| compound | space group | system | theory | V/N [Å^3/atom] |
|---|---|---|---|---|
| CuZr | Pm-3m | +1% biaxial strain in the (111) plane | DFT-PBEsol | 16.9 |
| tetragonal ordered HgSe0.2Te0.8 | I-4, No. 82 | - | DFT-PBEsol | 33.4 |